DFT results

HSE predicts that Li₂TaNbO₆ (R3, #146) (remark: doubtful: it includes the strain energy of another functional's geometry) has an E_mix (ref. LiNbO₃ and LiTaO₃, both R3̄) of 1.156 meV/atom.